Computed values

Compound; Symmetry; System; Functional; Result; measured
Li4ZnS3; P3m1; -; DFT (r2SCAN); "density 2.34 g/cm^3; decomposition energy ΔEd (compound minus competing phases) 100 meV atom⁻¹; E_coh per atom 3.35 eV per atom"; -
double perovskite LiBa2IO6; -; -; DFT (r2SCAN); "density 6.08 g/cm^3; decomposition energy ΔEd (compound minus competing phases) -43 meV atom⁻¹; E_coh per atom 4.42 eV per atom"; -
Ta6SnSi2; I4/mcm; -; DFT (r2SCAN); "density 13.53 g/cm^3; decomposition energy ΔEd (compound minus competing phases) 141 meV atom⁻¹; E_coh per atom 7.00 eV per atom; DOS(EF) 0.57 per eV per atom"; -
half-Heusler LiAlSi; -; -; DFT (r2SCAN); "density 1.99 g/cm^3; decomposition energy ΔEd (compound minus competing phases) -104 meV atom⁻¹"; -
MnRuAs; #189; -; DFT (r2SCAN); "density 8.66 g/cm^3; decomposition energy ΔEd (compound minus competing phases) -83 meV atom⁻¹; E_coh per atom 4.52 eV per atom; DOS(EF) 0.20 per eV per atom"; -
CoGeF8; P21/c; -; r²SCAN+U; "density 3.81 g/cm^3; decomposition energy ΔEd (compound minus competing phases) 9 meV atom⁻¹"; -
CdPoO3; #33; -; DFT-PBEsol; density 8.65 g/cm^3; -
K2CoMnO4; #99; -; DFT (r2SCAN); "density 3.68 g/cm^3; decomposition energy ΔEd (compound minus competing phases) 121 meV atom⁻¹; E_coh per atom 4.26 eV per atom; DOS(EF) 0.36 per eV per atom"; -
NaIr2Si2; I4/mmm; -; DFT (r2SCAN); "density 9.48 g/cm^3; E_coh per atom 5.60 eV per atom; DOS(EF) 0.45 per eV per atom"; -
Cu2Fe4S7; #5; -; DFT (r2SCAN); "density 3.83 g/cm^3; decomposition energy ΔEd (compound minus competing phases) 28 meV atom⁻¹; E_coh per atom 4.14 eV per atom"; -
Rb3CaY3Se7; #160; -; r²SCAN+rVV10; "density 4.45 g/cm^3; E_coh per atom 4.67 eV per atom"; -
LiCaH3; Pnma; -; DFT (r2SCAN); "density 1.61 g/cm^3; decomposition energy ΔEd (compound minus competing phases) 18 meV atom⁻¹; E_coh per atom 2.71 eV per atom"; -
MnV2O5; #15; -; r²SCAN+U; "density 4.64 g/cm^3; decomposition energy ΔEd (compound minus competing phases) 16 meV atom⁻¹"; -
CrF4; I41; -; r²SCAN+U; "density 3.04 g/cm^3; decomposition energy ΔEd (compound minus competing phases) 53 meV atom⁻¹"; CrF4 (amorphous): density 2.89 g/cm³
MgFe2Cr3O8; #166; -; DFT (r2SCAN); "density 4.84 g/cm^3; decomposition energy ΔEd (compound minus competing phases) 10 meV atom⁻¹; E_coh per atom 5.41 eV per atom; DOS(EF) 0.61 per eV per atom"; -
Mn3Al; I4/mmm; -; DFT (r2SCAN); "density 5.94 g/cm^3; decomposition energy ΔEd (compound minus competing phases) -24 meV atom⁻¹; E_coh per atom 3.51 eV per atom; DOS(EF) 0.54 per eV per atom"; -
VNiAs2; #62; -; DFT (r2SCAN); "density 7.65 g/cm^3; decomposition energy ΔEd (compound minus competing phases) 64 meV atom⁻¹; E_coh per atom 4.18 eV per atom; DOS(EF) 0.41 per eV per atom"; -
TaB3; #12; -; DFT (r2SCAN); "density 10.35 g/cm^3; decomposition energy ΔEd (compound minus competing phases) 130 meV atom⁻¹; E_coh per atom 7.11 eV per atom; DOS(EF) 0.19 per eV per atom"; -
Tl2Pb(SeO4)2; R-3m; -; DFT (r2SCAN); "density 6.98 g/cm^3; decomposition energy ΔEd (compound minus competing phases) -11 meV atom⁻¹; E_coh per atom 3.66 eV per atom"; -
LiHoO2; #14; -; r²SCAN+rVV10; "density 6.75 g/cm^3; decomposition energy ΔEd (compound minus competing phases) 17 meV atom⁻¹"; -
Cu3N2I3; #51; -; DFT (r2SCAN); "density 4.80 g/cm^3; decomposition energy ΔEd (compound minus competing phases) 20 meV atom⁻¹; E_coh per atom 3.27 eV per atom"; -
double perovskite Ba2EuNbO6; #87; -; DFT (r2SCAN); "density 6.61 g/cm^3; decomposition energy ΔEd (compound minus competing phases) -43 meV atom⁻¹; E_coh per atom 6.16 eV per atom"; Ba2EuNbO6 (Fm-3m): density 6.75 g/cm³
CaY2O4; #36; -; DFT (r2SCAN); "density 4.83 g/cm^3; decomposition energy ΔEd (compound minus competing phases) 74 meV atom⁻¹; E_coh per atom 6.71 eV per atom"; -
Li6B7C5; #189; -; DFT-PBE; "density 2.07 g/cm^3; decomposition energy ΔEd (compound minus competing phases) 68 meV atom⁻¹; E_coh per atom 5.44 eV per atom; DOS(EF) 0.12 per eV per atom"; -
KLaGeS4; #4; -; r²SCAN+rVV10; "density 3.43 g/cm^3; decomposition energy ΔEd (compound minus competing phases) -27 meV atom⁻¹; E_coh per atom 4.60 eV per atom"; -
Ca5Ti5Ge2F38; #2; -; r²SCAN+U; "density 2.79 g/cm^3; decomposition energy ΔEd (compound minus competing phases) -3 meV atom⁻¹"; -
Bi2PdO4; #107; -; r²SCAN+rVV10; "density 8.93 g/cm^3; E_coh per atom 3.93 eV per atom"; Bi2PdO4 (tetragonal, Bi2CuO4 type, P4/ncc): density 8.9 g/cm³ (X-ray density, X-ray diffraction)
MnGa3As4; #121; -; DFT-PBE; "density 4.96 g/cm^3; decomposition energy ΔEd (compound minus competing phases) 135 meV atom⁻¹; E_coh per atom 3.15 eV per atom; DOS(EF) 0.28 per eV per atom"; -
CrMoCl6; #43; -; DFT-PBE; "density 2.93 g/cm^3; decomposition energy ΔEd (compound minus competing phases) 35 meV atom⁻¹; E_coh per atom 3.41 eV per atom"; -
Rh2O3; #167; without spin polarization; DFT-PBE; "density 7.77 g/cm^3; E_coh per atom 4.83 eV per atom"; Rh2O3 (rhombohedral, R-3c): density 8.2 g/cm³
ThRhSn; #216; -; DFT (r2SCAN); "density 9.95 g/cm^3; decomposition energy ΔEd (compound minus competing phases) 133 meV atom⁻¹; E_coh per atom 5.73 eV per atom; DOS(EF) 1.70 per eV per atom"; -
Mn19O20; #23; -; r²SCAN+U; "density 4.33 g/cm^3; decomposition energy ΔEd (compound minus competing phases) 73 meV atom⁻¹"; -